* TiNi$_4$Cu$_3$ (space group Fmmm): DFT (r2SCAN) density of states N(E) averaged over approximately E$_F$ ± 0.4 eV 0.618 states/eV per atom
* Nb$_2$CN (space group P$\bar{6}$m2): r2SCAN+SOC density of states N(E) averaged over approximately E$_F$ ± 0.4 eV 0.476 states/eV per atom